Calculated properties

Q: What does DFT (PBEsol) give for Hf₄NbWAl₆ (C2/m)?
A: The elastic Debye temperature is 336.4 K.